Simulation summary

Crystal & Space group & System & Method & Remark & Dissolution energy of Be with elemental bulk Be and B as reference states [eV] \\
\hline
niobium diboride & No. 191 & Be on the B site (BeB) & PBEsol on r2SCAN geometries & not checked against measurements & 0.09 \\